Simulation summary

HSE run on RbBiCrI6 in C2, #5 finished: calculated bandgap energy = 2.50 eV
r²SCAN run on Ba3Ca4 in I4/mmm, #139 finished: ρλ figure of merit along the worst transport axis = 59.6 ×10⁻¹⁶ Ω m²
r²SCAN run on Ni4Al3Si in R3, #146 finished: Ni 3d orbital occupancy per atom = 8.9, centroid of the occupied Ni 3d PDOS (E_F = 0) = -2.74 eV, Al 3p orbital occupancy per atom = 2.4, centroid of the occupied Al 3p PDOS (E_F = 0) = -4.84 eV, Si 3p orbital occupancy per atom = 3.0, centroid of the occupied Si 3p PDOS (E_F = 0) = -5.15 eV
r²SCAN run on Ca2Rh2CuSi3 in Amm2 finished: electric field gradient V_zz at Cu = 6.70 ×10²¹ V/m², EFG asymmetry parameter η at the Cu site = 0.79, modulus of the copper nuclear quadrupole coupling e²Qq/h = 35.6 MHz, highest NQR transition frequency for Cu = 19.6 MHz
r²SCAN run on In2Ga3 in Fdd2, #43 finished: average volume per atom = 21.8 A^3/atom
r2SCAN+rVV10 run on Hg3HfO2F6 in R-3m, #166 finished: conduction-band effective mass parallel to the ab plane = 0.30 m_e, electron effective mass along the c axis = 0.67 m_e
HSE run on Ba2NdUO6 in C2/m, #12 (remark: 4f levels left out) finished: calculated smallest direct band-gap energy E_g,dir = 3.90 eV
r²SCAN run on Er3Ni6Si2 in Im-3m, #229 finished: imaginary part of the interband dielectric function at 0.5 eV = 88, imaginary part of the interband dielectric function at 0.75 eV = 62, imaginary part of the interband dielectric function at 1 eV = 28, imaginary part of the interband dielectric function at 1.25 eV = 21, imaginary part of the interband dielectric function at 1.5 eV = 33, imaginary part of the interband dielectric function at 2 eV = 27